Simulation summary

When one Kr atom in amorphous Al2O3 (at one cell's bottleneck, in a ring of 5 Al and 5 O atoms, centred 1.22 Å from the nearest atom of the undisturbed glass, closest contact Kr to O 2.44 Å) is calculated with r2SCAN on r2SCAN+rVV10 geometries (remark: not checked against measurements; a learned potential made the glass; bonds of the glass change), the energy barrier for permeation from the gas phase to the highest saddle point on the most favourable path through the glass is 5.98 eV and the migration barrier from the lowest-energy site to the highest saddle point on the most favorable path through the glass is 3.38 eV.